formula & theory & remark & solute relaxation volume (ΔV$_{rel}$) [Å^3] & jump-rate prefactor [THz] & overall activation energy for diffusion of solute atoms [eV] & common logarithm of the diffusion constant of the solute in cm²/sec \\
\hline
dilute solid solution of gold in copper held at 410 °C and −0.8 GPa & LDA & positive pressure is hydrostatic tension & 6.80 & 2.70 & 2.14 & -18.10 \\